| Compound | Space group | Case | Method | Remark | Result |
|---|---|---|---|---|---|
| amorphous Ga2O3 | - | Ga atom (bonded to 4 O; 3.31 Å from the defect) at an O vacancy with one H 3.0 Å away (charge -1; as H on metal; the missing O was bonded to 3 Ga; the metals nearest to the vacant site are Ga at 1.0 Å, Ga at 1.8 Å, Ga at 2.5 Å, Ga at 3.0 Å and Ga at 3.2 Å) | LAK on r²SCAN geometries | such values missed their lab check; a learned potential made the glass; metals trap two of the electrons; includes a lasting rearrangement of the glass | ⁷¹Ga quadrupole coupling C_Q (eQV_zz/h) 11.6 MHz |
| Sb$_{2}$Te$_{3}$ (diantimony tritelluride) | - | lattice Te atom given an initial recoil energy, tetradymite structure, recoil atom with 3 Sb bonds, 140-atom supercell at 0 K, r2SCAN+rVV10 equilibrium lattice, kicked along [-1 0.34 0.66 -0.45], 100° off the nearest bond, line of flight 1.7 Å from the Te atom 3.5 Å ahead, one trajectory, recoil energy 17.2 eV | r²SCAN | not checked against measurements | excess potential energy ΔE$_{pot}$ over the pristine lattice at the trajectory's highest-energy snapshot 12.56 eV |
| Hf$_{0.75}$Zr$_{0.25}$O$_{2}$:Ti (3.12 cat%) in the monoclinic P21/c phase | - | stress-free, Hf$_{23}$Zr$_{8}$TiO$_{64}$ SQS supercell, one configuration | LDA | - | orientationally averaged static dielectric constant, clamped cell 18.5; lowest principal static dielectric constant at constant strain 14.9; intermediate principal clamped static permittivity ε^S 19.3; largest eigenvalue of the static dielectric tensor at fixed strain 21.4 |
| HfSiO$_{4}$ (hafnium(IV) silicate) | I4$_{1}$/amd, tetragonal | zirconium-for-silicon substitution | r²SCAN with HSE06 band edges | less sure for a partly filled d or f shell; an unsure finite-size correction; the carriers may be the host's own; a charge may not be stable; the host's gap may be too narrow | (2−/4−) transition level above the valence band 6.94 eV; (2−/4−) transition level below the conduction band 0.30 eV |